DFT results

- TlAsP2S6 [P21]: HSE06 volumetric mass density 3.255 g/cm3, mean nearest-neighbour (NN) spacing 2.153 angstrom, a-axis length 6.723 angstrom, b-axis lattice constant 8.093 angstrom, cell length c 10.06 angstrom, angle β between the conventional lattice vectors a and c 95.94 °
- ZnMgPb2Se4 [Pm], on the lattice of Pb2CdZnSe4: PBEsol harmonic mean of the directional hole effective masses 0.608 m0
- Ir5Si3 [Cmmm]: optB88-vdW (remark: doubtful: it includes the strain energy of another functional's geometry) E_form -0.33 eV per atom
- PbRuNbLi [F-43m]: r²SCAN electron band mass 0.43 m0
- NiPt2Fe [P4/mmm], +2.25% shear strain between [110] and [001]: MACE-MPA-0 (machine-learned potential) strain energy E_s 2.471 meV atom⁻¹, shear stress 2.559 GPa
- Sc5Pt4Mg [P4/mmm]: r²SCAN mean atomic volume 18.6 Å^3/atom
- IrSbP [P21/c], +0.8% biaxial strain in the (001) plane: HSE06 a-axis length 6.251 angstrom, b-axis lattice constant 6.211 angstrom, cell length c 6.217 angstrom, volumetric mass density 10.30 g/cm3, mean nearest-neighbour (NN) spacing 2.420 angstrom, d_min(Ir–first shell) 2.355 angstrom
- C7H3F2N [P21/m], at 6 GPa: LDA calculated min. direct gap 2.918 eV
- B6As5Sb [Pm], -1% biaxial strain in the (100) plane: r²SCAN electron band mass 0.29 m0
- Zn2PbO3 [Immm], at 2.5 GPa: AM05 mean atomic volume 12.3 Å^3/atom
- LiCa [Pm-3m]: rSCAN density of states within about 0.2 eV of the Fermi energy 0.857 states/eV per atom, Fermi velocity averaged over the Fermi surface 5.997 10⁵ m/s
- InAsO4 [P21/c]: r²SCAN Debye temperature (elastic) 603.5 K
- GaCuSi2O6 [R3]: r²SCAN mean atomic volume 8.9 Å^3/atom
- Ta2VFe3 [R-3m], spins 120° order: PBEsol (remark: doubtful) density of states within about 0.2 eV of the Fermi energy 1.452 states/eV per atom, total energy with respect to the ferromagnetically initialised state 8.912 meV per Fe atom
- SnPbTe2 [P21/m]: r2SCAN+rVV10 volumetric mass density 7.289 g/cm3, mean nearest-neighbour (NN) spacing 3.179 angstrom, a-axis length 6.430 angstrom, b-axis lattice constant 4.533 angstrom, cell length c 9.084 angstrom, angle β between the conventional lattice vectors a and c 90.02 °
- ZnHgSSe [P63mc]: BEEF-vdW E_form -0.40 eV per atom
- PbScIO6 [P312]: PBEsol mean atomic volume 14.7 Å^3/atom
- wurtzite manganous sulfide, at 2 GPa: r²SCAN (remark: not the ground state) largest local magnetic moment (spin contribution) 4.366 Bohr magnetons [expt.: MnS (wurtzite, P63mc) at ambient pressure: ordered moment 5 μB (for Mn)]
- Ni3Co3FeMn [Cccm], +2% biaxial strain in the (001) plane: PBEsol mean atomic volume 10.7 Å^3/atom
- AlGa4B3P8 [Pmm2]: PET-OMat-S (machine-learned potential) mean atomic volume 17.1 Å^3/atom
- Fe2CrCSn [P4/mmm], +2% biaxial strain in the (001) plane: r2SCAN+SOC density of states within about 0.2 eV of the Fermi energy 0.716 states/eV per atom, largest local magnetic moment (spin contribution) 1.853 Bohr magnetons, highest atom-resolved orbital moment m_L in absolute value 0.035 Bohr magnetons
- CoRu2Nb [Pmm2]: SevenNet-l3i5 (machine-learned potential) E_form -0.13 eV per atom
- Cs2NaMnH6 [P-3m1], spins parallel: PBEsol magnetic moment per atom 0.20 Bohr magnetons per atom
- TiHfP [P-62m], +0.5% uniaxial strain along [11-20]: PET-MAD-S 1.6 (machine-learned potential) mean atomic volume 16.1 Å^3/atom
- ZrW3S6Te2 [Imm2]: rev-vdW-DF2 density of states within about 0.4 eV of the Fermi energy 0.410 states/eV per atom
- HfS2 (hafnium(IV) sulfide) [P63/mmc]: rev-vdW-DF2 mean atomic volume 21.9 Å^3/atom
- Fe6C3N2 [R-3m], at 2 GPa: r2SCAN+rVV10 density of states within about 0.4 eV of the Fermi energy 0.768 states/eV per atom
- AgPd3Fe [Cmcm]: MGGAC magnetic moment per atom 0.83 Bohr magnetons per atom
- B6NP5 [Pmm2]: PET-MAD-S 1.6 (machine-learned potential) frequency of the lowest Γ-point optical mode (negative values denote imaginary frequencies) 209.6 cm^-1
- PdPtCo2 [P4/mmm], -1% uniaxial strain along [001]: PBEsol avg. transverse strain ε_T 0.312 %
- AlHg2LiSe4 [I-4]: WC Debye temperature (elastic) 170.3 K
- Ir6CrW [P4/mmm]: MS0 (remark: doubtful: it includes the strain energy of another functional's geometry) E_form -0.29 eV per atom